Formula & Space group & Functional & Remark & Result \\
\hline
CuAg$_2$Al$_6$ & Immm, no. 71 & DFT-r2SCAN & metallic, and in good metals electrons carry most of the heat & bulk over shear modulus 2.33; longitudinal sound speed 5.73 km/s; transverse sound speed 2.99 km/s; mean sound speed 3.35 km/s; Debye temperature 384 K; minimum lattice thermal conductivity 0.97 W/(m K) \\
Cs$_3$In$_2$PuBr$_9$ & C2/m, no. 12 & r²SCAN+U & - & calculated band gap with spin-orbit coupling 0.00 eV \\